When PdCuSn (space group I4/mmm) is calculated with PET-MAD-S 1.6 (machine-learned potential), the bulk modulus B0 is 110 GPa.
We ran DFT-r2SCAN on Ta₃W₅C₃N₅ (space group Pm, No. 6) and found that its density of electronic states g(E) within roughly 0.4 eV on either side of the Fermi level is 0.405 states/eV per atom.
We ran DFT-PBEsol on Ba2Ag2Cu2SeS3 (space group Cm) and found that its bulk modulus B0 is 58 GPa.
When a (112̄0)-oriented surface of CsLuTe₂ (space group P6₃/mmc, No. 194) (8.8 Å thick film) is calculated with DFT-HSE06, the ionization energy is 4.65 eV.
When La₄PSb₃ (space group Cmmm, No. 65) is calculated with DFT (LDA), the density of electronic states g(E) within roughly 0.4 eV on either side of the Fermi level is 0.208 states/eV per atom.
When MoPtNi2 (space group I4/mmm) is calculated with DFT-HSE06, the density of electronic states g(E) within roughly 0.4 eV on either side of the Fermi level is 0.550 states/eV per atom.
We ran r2SCAN+SOC on V_Y⁰ (next to 3 C) in Y₆C₂N (space group C2/m, No. 12) (36-atom host supercell) (remark: doubtful: the average over energy may be far from the value at the Fermi level itself, and can even change the other way) and found that its density of electronic states g(E) within roughly 0.4 eV on either side of the Fermi level is 0.689 states/eV per atom.
When Pt5S4 (space group P21/c) is calculated with DFT-PBEsol, the calculated band gap Eg is 0.00 eV.
When V_Ta⁰ in MgTaIr₂ (space group P4/mmm, No. 123) (32-atom host supercell) is calculated with OFR2, the density of electronic states g(E) within roughly 0.4 eV on either side of the Fermi level is 0.423 states/eV per atom.
We ran DFT-HSE06 on the (110) surface of Cs2RbGaF6 (space group Fm-3m) (12.9 Å film) and found that its γ_surf is 0.30 J/m^2.
When AuNi₅Te₈ (space group I4̄m2, No. 119) is calculated with r2SCAN+rVV10, the density of electronic states g(E) within roughly 0.4 eV on either side of the Fermi level is 0.589 states/eV per atom.
We ran DFT-r2SCAN on Bi_As (site 4 of 4) in Zr₇As₄ (space group P1̄, No. 2) (1-in-16 replacement) and found that its substitution energy is 2.27 eV.
When Au2Ag2GaSn7 (space group P1) (far pair) is calculated with DFT-HSE06 (remark: doubtful: it includes the strain energy of another functional's geometry), the energy of the pair relative to the two isolated defects is -0.041 eV.
When a (110)-oriented surface of Rb₄Hg₂O (space group C2/m, No. 12) (4.1 Å thick film) is calculated with HISS, the workfunction is 2.18 eV.
When a (100)-oriented surface of MgAg₂Cu (space group I4/mmm, No. 139) (6.0 Å thick film) is calculated with HSE03, the density of electronic states g(E) within roughly 0.2 eV on either side of the Fermi level is 0.297 states/eV per atom.
We ran DFT-HSE06 on a (110)-oriented surface of RuFeRhGa (space group F4̄3m, No. 216) (6.3 Å thick film) (remark: doubtful) and found that its workfunction is 4.61 eV.
We ran DFT-r2SCAN on Ti₆CrGa₅ (space group Immm, No. 71) and found that its E_f is -0.41 eV atom⁻¹.
We ran DFT-PBEsol on a film with its surfaces parallel to the (010) planes of Nb₃Mo₂Ru (t_film ≈ 14 Å, surface ∥ parent {110}_cubic, outermost Ru → Co) and found that its density of electronic states g(E) within roughly 0.2 eV on either side of the Fermi level is 0.830 states/eV per atom and its spin polarisation in the vicinity of the Fermi level is 0.17 %.
We ran DFT (LDA) on a (010)-oriented surface of Ti₆CoCu₅ (space group Cmm2, No. 35) (12.9 Å thick film) and found that its calculated band gap Eg is 0.00 eV.
When HfPt₂Au (space group P4/mmm, No. 123) is calculated with DFT-r2SCAN, the E_f is -0.88 eV atom⁻¹.
We ran DFT-r2SCAN on a (101)-oriented surface of Ag₉Cu (space group P4/m, No. 83) (6.8 Å thick film) and found that its workfunction is 4.13 eV.
We ran evGW@r2SCAN on Al₄As₃Sb (space group I4̄2m, No. 121) and found that its calculated largest spacing between adjacent energy levels near the Fermi level is 1.884 eV and its calculated occupied-unoccupied gap is 1.884 eV.
We ran vdW-DF-C09 on Cu_La⁰ in LaCu₄AsP₂ (space group P4/nmm, No. 129) (32 atoms per supercell, pure elements as reference) (remark: doubtful: it includes the strain energy of another functional's geometry) and found that its formation energy is 5.20 eV.
In experiments on undoped RuSe2 (Pa-3), the band gap is 0.9 eV. We ran r2SCAN+D3(BJ) on Nb_Ru in RuSe₂ (space group C2/m, No. 12) (1-in-12 replacement) and found that its calculated largest spacing between adjacent energy levels near the Fermi level is 0.213 eV and its calculated occupied-unoccupied gap is 0.000 eV.
We ran DFT-HSE06 on the (010) surface of Pt3Sb2 (space group Ibam) (11.0 Å film) and found that its workfunction is 4.83 eV.
We ran r2SCAN+SOC on La₂Rh₃Ge (space group R3̄m, No. 166) and found that its density of electronic states g(E) within roughly 0.4 eV on either side of the Fermi level is 0.497 states/eV per atom.
We ran PET-MAD-S 1.6 (machine-learned potential) on V_Cu⁰ (site 6 of 8) in RuCu₈Al₃ (space group P3m1, No. 156) (36 atoms per supercell, pure elements as reference) and found that its formation energy is 0.55 eV.
We ran MGGAC on a sheet of HfP2O6F2 (space group P-3m1) (2 layers) and found that its ionization energy is 8.70 eV.
We ran HISS on a (010)-oriented surface of Ta₅Mo₃ (space group C2/m, No. 12) (4.8 Å thick film) and found that its density of electronic states g(E) within roughly 0.2 eV on either side of the Fermi level is 0.435 states/eV per atom.
We ran MACE-MPA-0 (machine-learned potential) on TiBi₂ (space group I4/mcm, No. 140) and found that its VRH shear modulus G is 34.04 GPa, its polycrystalline Young's modulus (Hill) is 87.03 GPa, its elastic stiffness coefficient c11 is 117.4 GPa, its elastic stiffness coefficient c12 is 36.62 GPa, its elastic stiffness coefficient c13 is 39.80 GPa and its elastic stiffness coefficient c33 is 122.2 GPa.
When a (100)-oriented surface of YbCr₂Si₂ (space group I4/mmm, No. 139) (7.4 Å thick film) is calculated with DFT-r2SCAN (remark: doubtful), the workfunction is 3.86 eV.
We ran MACE-MPA-0 (machine-learned potential) on Zn_Mg⁰ (site 1 of 2) in Mg₂Zn₄SSe₅ (space group P3m1, No. 156) (48 atoms per supercell, pure elements as reference) and found that its formation energy is 1.05 eV.